shorted metal-ferroelectric-metal structure of Pca2_1 Hf<sub>0.5</sub>Zr<sub>0.5</sub>O<sub>2</sub>(001) with O-terminated IrO<sub>2</sub>(100) as top and bottom electrodes, 8 cation planes thick, ordered alloy, rutile IrO2 strained to fit the film, abrupt single-domain model, polarization counted from cubic fluorite, with 1/2 N added for each outermost cation at its top interface, polarized away from the top interface, at the interface that the polarization points toward | r²SCAN+rVV10 (remark: not checked against measurements; an electrode reconstructed; the film reconstructed here) | Zr(film)–Ir(electrode) contacts per unit interface area: 7.6 per nm² | length of the shortest contact between zirconium in the film and iridium in the electrode: 2.93 Å | mean contact distance between the film's zirconium and the electrode's iridium atoms: 3.24 Å